DFT results

KAuBrCl2 [C2/m, no. 12] by r2SCAN+rVV10 → mean atoms-in-molecules (AIM) charge on K 0.88 e, mean atoms-in-molecules (AIM) charge on Au 0.51 e, mean atoms-in-molecules (AIM) charge on Br -0.47 e, mean atoms-in-molecules (AIM) charge on Cl -0.46 e
Au4In2Ga [Cmcm, no. 63] by DFT-r2SCAN → density of states at the Fermi energy including spin-orbit interaction 0.33 per eV per atom
MgCoSi2O6 [C2/c, no. 15] by r2SCAN+U → energy above the ground-state hull 25 meV/atom, density 3.58 g cm⁻³
ZrMn2CP [Cmcm, no. 63] by DFT-r2SCAN → centre of gravity of the occupied P 3p states with respect to the Fermi energy -5.04 eV